{"compound": "Ge2NiPd (100) surface", "space_group": "#31", "system": "3.6 Å film", "method": "RPBE", "remark": "doubtful: it includes the strain energy of another functional's geometry", "specific surface energy [J m⁻²]": 0.8}